First-principles data

| Formula | Symmetry | System | Functional | Remark | Result |
|---|---|---|---|---|---|
| SrCaCo4Ga3B | C2, no. 5 | - | hybrid DFT (HSE06) | doubtful: it includes the strain energy of another functional's geometry | heat of formation 0.0 eV atom⁻¹ |
| IrSnSe4 | C2/m, no. 12 | freestanding sheet, 2 layers thick | v2-sregTM | - | electronic density of states near the Fermi level (within about 0.2 eV) 0.643 states/eV per atom |